DFT results

| Crystal | Case | Theory | Remark | Result |
|---|---|---|---|---|
| a-Ta₂O₅ | reaction Ta-O + CH3OH → Ta-OCH3 + H-O of one molecule with one Ta-O bond, min. found across such bonds | PBE0-D3(BJ) on r²SCAN+rVV10 geometries | barely checked against measurements; a learned potential made the glass; probably about 0.2 eV too low, to judge by coupled cluster on molecules; the search is unsure in glasses with a metal; the attacked bond doesn't fully break | transition-state energy (relative to the free gas and the empty glass) 0.16 eV |
| amorphous Al2SiO5 | reaction Si-O + H2 → Si-H + H-O of one molecule with one Si-O bond, at one 1.57 Å bond picked for a low transition state, with the attacked Si bonded to 4 O, and the leaving O to 1 Si and 1 Al at an angle of 147° to the bond | rev-vdW-DF2 on r²SCAN+rVV10 geometries | barely checked against measurements; a learned potential made the glass; other bonds change too; probably about 0.2 eV too low, to judge by coupled cluster on molecules; the search is unsure in glasses with a metal; the highest of 2 saddles; the attacked bond doesn't fully break | transition-state energy (relative to the free gas and the empty glass) 1.26 eV; activation barrier (from the molecule's lowest state beside the bond) 1.14 eV |
| hydroxylated HfO₂ (monoclinic) (-111), 2.3 terminal + 2.3 bridging OH/nm^2 | reaction Cr(CO)6 → Cr(CO)5* + CO (neutral ligand's displacement), A = 1.31 nm² per surface cell | RPBE//r²SCAN+rVV10 | not checked against measurements; the barrier may be largely the molecule's release from another site | transition-state energy (relative to the separated reactants) 2.06 eV; reverse barrier (from the adsorbed products) 0.72 eV |
| SiBCN (amorphous, 8 at% H, model formula Si₂₈B₂₄N₅₄C₈H₁₀) | reaction B-C + HBr → B-Br + H-C of one molecule with one B-C bond, local environment of one bond selected as typical: 1.57 Å long, 2 N and 1 C on the attacked B, 2 B and 2 Si on the outgoing C, whose other bonds lie at 108°, 113° and 114° to it | PBE0-D3(BJ) on r²SCAN+rVV10 geometries | barely checked against measurements; the glass is a bond-switching model; other bonds change too; this glass's gap and easiest reactions may be those of defects; probably about 0.2 eV too low, to judge by coupled cluster on molecules | transition-state energy (relative to the free gas and the empty glass) 3.27 eV; activation barrier (from the molecule's lowest state beside the bond) 1.47 eV |